First-principles data

Y$_{2}$Zr$_{3}$Sn$_{4}$ (space group P2$_{1}$/c, No. 14) by DFT-r2SCAN → computed energy gap 0.00 eV
Zr$_{2}$Ti$_{5}$Co$_{2}$Zn (space group P4/mbm, No. 127) by DFT-r2SCAN → computed energy gap 0.00 eV
CsRb$_{2}$Ge$_{2}$Cl$_{7}$ (space group C2/m, No. 12) by DFT-HSE06 → computed energy gap 2.39 eV
Hf$_{5}$Fe$_{4}$Pd (space group P4/mmm, No. 123) by DFT-r2SCAN → computed energy gap 0.00 eV
PbCd$_{3}$(CO$_{3}$)$_{4}$ (space group R32, No. 155) by DFT-r2SCAN → computed energy gap 4.03 eV
Rb$_{4}$K$_{2}$In$_{2}$O$_{5}$ (space group C2/m, No. 12) by DFT-HSE06 → computed energy gap 2.56 eV
Ca$_{4}$GaSn (space group C2/c, No. 15) by DFT-r2SCAN → computed energy gap 0.00 eV
C3H14Cl5N (space group Cc) by DFT-HSE06 → computed energy gap 7.24 eV